At the rVV10 level, NbS₂ in No. 166 shows a lowest optical phonon at the zone centre (negative if imaginary) of 201.1 cm⁻¹.
At the r2SCAN+D3(BJ) level, CuSiSO2 in Pmc21 (at 1 GPa) shows a lowest optical phonon at the zone centre (negative if imaginary) of 64.71 cm⁻¹.